Computed values

crystal & symmetry & system & method & minimum optical phonon frequency ω$_{min}$ at the Γ point (imaginary modes negative) [1/cm] \\
\hline
Sc$_2$Te & I4/mmm, no. 139 & -1.5% biaxial strain in the (001) plane & PET-OMat-S (machine-learned potential) & 86.07 \\